First-principles data

P substituting for Si at the coincidence interface of C54 TiSi2(001) with bcc Ta(110), most stable site, one solute atom per 1.18 nm², matched at 6:15 surface cells, rotated by 10.7°, Ta strained by 1.6% and 0.2%, with a the shortest axis and c the longest
functional: r²SCAN
remark: an idealized interface, with no sites tried inside the Ta
shortest P-Ti distance from the solute: 2.52 Å
shortest P-Ta distance from the solute: 2.55 Å
shortest P-Si distance from the solute: 3.19 Å
Bader charge of the P solute: -1.39 e
Voronoi volume of the P solute: 16.5 Å³